DFT results

crystal	space group	system	theory	remark	result
wurtzite ZnO	P63mc	(10-10) surface, 8.5 Å film	PBE	-	mean distance to the nearest neighbour 1.929 Å; distance between the film's outermost nuclei 6.646 Å; shortest distance between two atoms 1.871 Å
Co3PdSi8	Cmmm	-	LDA	-	density of states within about 0.4 eV of the Fermi level 0.263 states/eV per atom
MgAu	R-3m	-	PBE	-	density of states within about 0.4 eV of the Fermi level 0.278 states/eV per atom
ordered InSe0.5S0.5	P6_3mc	isolated sheet, 3 monolayers	rVV10	-	mean electron effective mass 0.16 m_e
hexagonal SnMn3	-	Ga-on-Sn substitution (Ga_Sn), 1/6 substitution	LDA	-	density of states within about 0.4 eV of the Fermi level 0.977 states/eV per atom; spin polarisation near the Fermi level -41.89 %; net spin moment of the cell 61.47 μB; largest spin moment on one atom 3.575 μB
SnCdTe3	R3m	Sb-on-Sn substitution (Sb_Sn), 25% Sb doping	r2SCAN	-	density of states within about 0.4 eV of the Fermi level 0.531 states/eV per atom
ordered Sn0.25Ge0.25Si0.5O2	Cmm2	neutral Sn-on-Si antisite (Sn_Si) (site 2 of 2), 24-atom cell, μ_i = μ_i(pure element)	revPBE	doubtful: it includes the strain energy of another functional's geometry	formation energy 3.8 eV
ZnGa2S4 (zinc thiogallate)	-	thin (101)-oriented layer, thickness t ≈ 9 Å (ordered-cell indices)	LDA	-	calculated band gap 2.0 eV
Au3Rb2KSb2	R-3m	neutral Rb vacancy (V_Rb), 32-atom cell, μ_i = μ_i(pure element)	PET-OMat-S (machine-learned potential)	-	formation energy 0.9 eV
BiInIr(110) surface	F-43m	thickness t = 4.6 Å	r2SCAN	doubtful: it includes the strain energy of another functional's geometry	surface energy 0.8 J/m2
ZrNI (zirconium nitride iodide)	R-3m	-	optB88-vdW	-	hole mass (harmonic mean over directions) 0.706 m_e
CuAgF4	P2_1/c	-	PET-MAD-S 1.6 (machine-learned potential)	-	lowest optical phonon at the zone centre (negative if imaginary) -34.83 cm⁻¹